DFT results

compound; symmetry; case; method; remark; result
WMoS3Se; P3m1; +3.6% axial strain in the [0001] direction; r²SCAN+D3(BJ); -; "lattice constant a 3.198 Å; lattice constant c 12.97 Å; density 6.576 g/cm³; mean distance to the nearest neighbour 2.427 Å; shortest distance from Se to its first shell of neighbours 2.521 Å; longest distance from Se to its first shell of neighbours 2.521 Å"
BeZnSe2; R3m; +1% axial strain in the [0001] direction; r²SCAN; -; volume 20 Å³/atom
Co3TlAl2; P4/mmm; cell parameters taken from Co3GeAl2; HSE06; -; calculated band gap 0.0 eV
NaICl; P1; -; HISS; -; mean electron effective mass 0.87 m_e
NbSi5C6; P3m1; -; vdW-DF3-opt1; -; density of states within about 0.4 eV of the Fermi level 0.202 states/eV per atom
Ti2NbCuAl4; Pmmm; -; r²SCAN; -; density of states within about 0.2 eV of the Fermi level 0.468 states/eV per atom
RbK4CuSb2; R-3m; -; vdW-DF3-opt1; -; volume 35 Å³/atom
Zr3PbO8; I-42m; -; r²SCAN; -; mean electron effective mass 0.91 m_e
CaZrTeO6; P312; -; AM05; -; calculated smallest direct gap 3.011 eV
SrZn2P2; I4/mmm; -; MACE-MPA-0 (machine-learned potential); -; "shear modulus (Hill average) 10.82 GPa; Young's modulus (Hill average) 30.29 GPa; elastic constant C11 116.2 GPa; elastic constant C12 18.48 GPa; elastic constant C13 27.36 GPa; elastic constant C33 80.51 GPa"
MgGaAlS3Te; P1; -; HSE06; -; "density 3.292 g/cm³; mean distance to the nearest neighbour 2.344 Å; lattice constant a 5.633 Å; lattice constant b 5.855 Å; lattice constant c 6.471 Å; mean distance from S to its 3 nearest neighbours 2.349 Å"
InGa4Sb5; I-4; -; PBEsol; -; volume 30 Å³/atom
ZrTaO4F; P2221; -; PBEsol; -; "shear modulus (Hill average) 70.12 GPa; Young's modulus (Hill average) 184.3 GPa; highest zone-centre vibration of the computed cell 904.1 cm⁻¹; Poisson's ratio (Hill average) 0.314; longitudinal speed of sound in a polycrystal 6.355 km/s; transverse speed of sound in a polycrystal 3.308 km/s"
TaNi2Si2; I4/mmm; -; PBEsol; -; volume 13 Å³/atom
GeBiTe2Se; C2; +1% biaxial strain in the (001) plane, other dimensions held; HSE06+D3(BJ); -; lowest optical phonon at the zone centre (negative if imaginary) 22.13 cm⁻¹
Pb4SnSe2Te3; R3m; ε_biax = -4.5% in the (0001) plane, all other strains zero; GFN1-xTB (tight binding); without LO-TO splitting; highest zone-center phonon frequency 223 cm-1